Simulation summary

ordered Ti3Sn0.5Ge0.5N [Amm2], 1/1 superlattice by HSE06 => computed E_gap 0.00 eV
Te2Se, two-dimensional (2D) nanosheet, two monolayers in the same orientation, tellurium above selenium by HSE06+D3 => computed E_gap 0.59 eV
Ba2AuAs [Fm-3m] by r²SCAN => ΔEf -1.15 eV per atom
ordered Ta0.5Nb0.5Pd3 [P2_1/m], 2/2 superlattice by r²SCAN => DOS within ~0.4 eV of EF 0.527 states/eV per atom